DFT results

Si(100)-(2×1), with one NH2 and one H on each dimer, and every NH2 on the same side of the row, band of the antisymmetric N-H stretch of NH2 bonded to Hf and Si (one mode per cell) at the reacting site after the step N-H* + HfCl4 → N-HfCl3* + HCl, 1.2 nm² cell | rev-vdW-DF2 (remark: the product may have lower forms) | ν̃_harm 3377 cm-1